## Mg14ZrNi (P-6m2, no. 187), neutral point defect V_Mg (next to 10 Mg and 2 Zr), 32-atom cell, from the pure elements
PBEsol results
defect formation enthalpy ΔH_f: 1.29 eV

## Sc2Co3Pt (P63/mmc), neutral Sc vacancy, 36-atom cell, from the pure elements
PET-OMat-S (machine-learned potential) results
defect formation enthalpy ΔH_f: 2.46 eV